When ordered Ba$_{0.5}$Ca$_{0.5}$Si$_{2}$ (C222$_{1}$) is calculated with vdW-DF2, the average DOS within approximately ±0.4 eV of the Fermi level is 0.199 states/eV per atom.